DFT (LDA) gives w-Al0.67Sc0.33N with Be at 12.5% of the metal sites and charge-balancing vacancies at 4.17% of the N sites (zero stress, one Al26Sc16Be6N46 special quasirandom structure (SQS)) a c-axis longitudinal speed of sound under open-circuit conditions of 8.25 km s⁻¹. DFT (r2SCAN) predicts that wurtzite AlN with Zn on 8.33% of the cation sites and V on 4.17% of the cation sites (stress-free, one quasi-random Al42Zn4V2N48 cell) has a c-axis longitudinal speed of sound under open-circuit conditions of 10.34 km s⁻¹. DFT (LDA) predicts that wurtzite AlN with B on 8.33% of the cation sites ((0001) film at -1% biaxial strain, one quasi-random Al44B4N48 cell) (remark: not checked against measurements) has a c-axis longitudinal speed of sound under open-circuit conditions of 11.30 km s⁻¹. DFT (r2SCAN) gives wurtzite GaN doped with 8.33% In on the cation sites ((0001)-oriented film at 0% biaxial strain, single Ga44In4N48 special quasirandom structure) (remark: not checked against measurements) a c-axis longitudinal speed of sound under open-circuit conditions of 7.86 km s⁻¹.